Calculated properties

WHfN₂ (#187), lead dopant on a hafnium site (Pb(Hf)), 1 in 9 by DFT-PBE (remark: doubtful) → near-Fermi-level density of states (DOS, window half-width ≈ 0.4 eV) 0.093 states/eV per atom
ordered Sn₀.₃₇₅Ge₀.₆₂₅ (#38), neutral germanium vacancy (V(Ge)) (site 3 of 4), 32-atom cell by DFT-PBE → near-Fermi-level density of states (DOS, window half-width ≈ 0.4 eV) 0.277 states/eV per atom
GeSi2C2Sn (P3m1), Bi substituting for Si (next to 4 C), 1 in 8 by DFT-PBEsol → near-Fermi-level density of states (DOS, window half-width ≈ 0.4 eV) 0.143 states/eV per atom
TiWMoHfO₈ (#47) by DFT-PBEsol → near-Fermi-level density of states (DOS, window half-width ≈ 0.4 eV) 0.516 states/eV per atom, spin polarisation in the vicinity of the Fermi level 28.03 %, maximum local spin moment 1.232 μ_B
LaHg2 (P6/mmm), neutral B interstitial, 36-atom cell by DFT-PBEsol → near-Fermi-level density of states (DOS, window half-width ≈ 0.4 eV) 0.667 states/eV per atom
Rh₃Hf₃Si₂Ge (#174) by DFT-PBE → near-Fermi-level density of states (DOS, window half-width ≈ 0.4 eV) 0.598 states/eV per atom
TaMoS3Se (P3m1), In substituting for Ta, 1 in 4 by DFT (LDA) → near-Fermi-level density of states (DOS, window half-width ≈ 0.4 eV) 0.250 states/eV per atom
Zr₂Hf₂CN₃ (#166) by DFT-PBEsol → near-Fermi-level density of states (DOS, window half-width ≈ 0.4 eV) 0.252 states/eV per atom